DFT results

PET-OMAD-S (machine-learned potential) run on ordered Sn₀.₂Si₀.₄Ge₀.₄ in Cm, at 0.5 GPa finished: frequency of the lowest Γ-point optical mode (negative values denote imaginary frequencies) = 48.99 cm-1
r²SCAN run on MgCdZnSe₂S in P1 finished: harmonic average of the effective mass of holes over crystal directions = 0.412 m_0, frequency of the highest optical mode at Γ in the computed cell = 340.5 cm-1, ΔE_mix vs. Cm MgCdZnSe₃ and Cm MgCdZnS₃ = 0.202 meV atom⁻¹